First-principles data

Formula  Symmetry  Case  Theory  Remark  Result
SrFe$_2$PAs  I4mm  neutral Sr vacancy (V$_{\mathrm{Sr}}$), periodic cell with 25 atoms  HISS  -  D(E) averaged from about 0.4 eV below to about 0.4 eV above E$_F$ 0.399 states/eV per atom
TlPS$_3$  Immm  (110) facet, 5.1 Å thick  HISS  -  calculated minimum direct energy gap 3.524 eV
Ca$_6$Pd$_2$Ge  P$\bar{6}$2m  (10$\bar{1}$0) facet, 13.4 Å thick  optB88-vdW  doubtful: it includes the strain energy of another functional's geometry  specific surface energy 0.64 J/m2
NbW3S3Se5  Pm  -  r2SCAN+rVV10  -  cell length a 5.703 angstrom; lattice parameter b 3.293 angstrom; unit cell dimension c 12.81 angstrom